| formula | case | functional | remark | result |
|---|---|---|---|---|
| bare Al(111) | ordered monolayer of the thiol C11H25NS (R-SH → RS* + ½ H2, R = 11-aminoundecyl), 4.84 molecules per nm², 1 per cell | optB88-vdW on rev-vdW-DF2 geometries | this kind of calculation missed its lab check; such changes were mostly too negative; noisy by about 0.05 eV; a thicker slab binds a little more weakly | work function shift relative to the uncoated surface -1.25 eV |
| clean tantalum (110) surface | ordered monolayer of the phosphonic acid C11H25O4P (R-PO(OH)2 → RPO3H* + ½ H2, R = 11-hydroxyundecyl), 5.21 molecules/nm², 2 per cell | BEEF-vdW on rev-vdW-DF2 geometries | this kind of calculation missed its lab check; such changes were mostly too negative | work function shift relative to the uncoated surface -1.80 eV |
| (-111) face of bare monoclinic ZrO₂ | ordered monolayer of the thiol C6HF5S (R-SH → RS* + H*, R = pentafluorophenyl, H* on a surface anion), 3.38 molecules/nm², 3 per cell | optB88-vdW on rev-vdW-DF2 geometries | this kind of calculation missed its lab check; such changes were mostly too negative | work function shift relative to the uncoated surface, from the vacuum potential step in the absence of band bending 0.96 eV |
| bare ZrN(100) | ordered monolayer of the thiol C12H26S (R-SH → RS* + ½ H2, R = dodecyl), 3.82 molecules per nm², 2 per cell | optB88-vdW on rev-vdW-DF2 geometries | this kind of calculation missed its lab check; such changes were mostly too negative; noisy by about 0.05 eV | work function shift relative to the uncoated surface 0.99 eV |
| OH-terminated α-Al₂O₃(0001) with a bridging OH density of 15.3 nm⁻² | ordered monolayer of the silanetriol C11H27NO3Si (O-H* + R-Si(OH)3 → O-Si(OH)2R* + H2O, R = 11-aminoundecyl), 5.11 molecules/nm², 1 per cell | rev-vdW-DF2 | this kind of calculation missed its lab check; such changes were mostly too negative; the silanes aren't cross-linked | work function shift relative to the uncoated surface, from the vacuum potential step in the absence of band bending 0.74 eV |
| bare tetragonal SrTiO3(001), TiO2-ended | ordered monolayer of the carboxylic acid C13H26O2 (R-COOH → RCOO* + H*, R = dodecyl, H* on a surface anion), 4.95 molecules/nm², 3 per cell | r²SCAN+rVV10 on rev-vdW-DF2 geometries | this kind of calculation missed its lab check; such changes were mostly too negative | work function shift relative to the uncoated surface, from the vacuum potential step in the absence of band bending -0.77 eV |
| adsorbate-free hexagonal-phase La₂O₃(0001) | ordered monolayer of the alcohol C10H5F17O (R-OH → RO* + H*, R = 1H,1H,2H,2H-perfluorodecyl, H* on a surface anion), 3.74 molecules/nm², 2 per cell | BEEF-vdW on rev-vdW-DF2 geometries | this kind of calculation missed its lab check; such changes were mostly too negative; includes a rearrangement of the surface | work function shift relative to the uncoated surface, from the vacuum potential step in the absence of band bending 0.71 eV |
| bare CoSi2(111), ending in a Si-Co-Si trilayer | ordered monolayer of the thiol C18H38S (R-SH → RS* + ½ H2, R = octadecyl), 4.1 molecules per nm², 2 per cell | BEEF-vdW on rev-vdW-DF2 geometries | this kind of calculation missed its lab check; such changes were mostly too negative | work function shift relative to the uncoated surface -1.78 eV |